Simulation summary

PBE predicts that monoclinic GaInSc4Y2N8 (#6) (remark: doubtful: it includes the strain energy of another functional's geometry) has an YSc2InN4–YSc2GaN4 mixing energy (R3m endmembers as reference) of 8.818 meV atom⁻¹.